{"formula": "PtAuBi2", "sg": "R-3m, no. 166", "case": "(11-20) surface plane, film 4.0 angstroms in thickness", "xc": "r2SCAN", "avg. NN distance rNN [Å]": 2.670, "film thickness measured between the outermost atomic centers [Å]": 2.083, "closest atom–atom distance [Å]": 2.641}
{"formula": "ScInSe2", "sg": "R-3m", "case": "(11-20) surface, 3.9 Å film", "xc": "HSE06", "avg. NN distance rNN [Å]": 2.709, "film thickness measured between the outermost atomic centers [Å]": 2.166, "closest atom–atom distance [Å]": 2.572}
{"formula": "ordered In0.75Al0.25P", "sg": "R-3m, no. 166", "case": "(11-20) surface plane, film 3.8 angstroms in thickness", "xc": "r2SCAN", "avg. NN distance rNN [Å]": 2.440, "film thickness measured between the outermost atomic centers [Å]": 2.207, "closest atom–atom distance [Å]": 2.316}
{"formula": "Ti3VFe4", "sg": "P4/mmm, no. 123", "case": "(110) surface plane, film 4.1 angstroms in thickness", "xc": "PBEsol", "avg. NN distance rNN [Å]": 2.316, "film thickness measured between the outermost atomic centers [Å]": 2.127, "closest atom–atom distance [Å]": 2.226}